Computed values

[RPBE] ordered Sc0.75In0.25N (Cmmm) (remark: doubtful: it includes the strain energy of another functional's geometry): energy per atom referenced to the C2/m-ordered phase with 42% unlike pairs = 2.770 meV/atom